{"compound": "clean InN(000-1) with a 2×2 In-adatom reconstruction", "system": "reaction GaCl3(g) → GaCl2* + Cl* (dissociative adsorption; GaCl2 goes to the In adatom and Cl to the N rest atom) at an adatom and the nearest rest atom (bare In and bare N), 1.30 nm² cell", "method": "rev-vdW-DF2//r2SCAN+rVV10", "remark": "r2SCAN+rVV10 missed its lab check on barriers; a higher saddle may lie on the way; a spin crossing wasn't calculated", "activation barrier (from the adsorbed state) [eV]": 3.36, "transition-state energy (relative to the separated reactants) [eV]": -0.34, "reverse barrier [eV]": 0.60}
{"compound": "InGaZnO4 (R3m) with Hf on 4% of the In sites (4.9×10²⁰ cm⁻³)", "system": "crystal with Ga and Zn in separate layers, periodic array of neutral dopants, at the undoped r2SCAN lattice, site symmetry 3m, no spin-orbit coupling", "method": "TASK on r2SCAN geometries", "remark": "not checked against measurements; another form is close in energy, and other methods may prefer it", "dopant scattering potential for electrons (rms matrix element times cell volume, between states 0.50 Å⁻¹ apart and 0.80 eV from the band edge) [eV Å³]": 17}
{"compound": "N DB (two Si backbonds) + H near the Si3N4/Si(001) interface", "system": "0.6 Å into the Si from interface 1", "method": "HSE06", "remark": "one site in one model", "net spin moment (charge state 0) [μB]": 0.00}
{"compound": "the reaction Al(CH3CH(CH2)CH3)3* + ZrF4* → Al(CH3CH(CH2)CH3)3F* + ZrF3* on Al-terminated D023-ZrAl3(110)", "method": "harmonic transition-state theory on RPBE//rev-vdW-DF2", "remark": "the path may rise further; only an estimate, as no saddle converged; a reactant or product has no intact minimum", "log10 of the backward rate constant in s⁻¹ (300 °C, per site at unit coverages)": 3.6}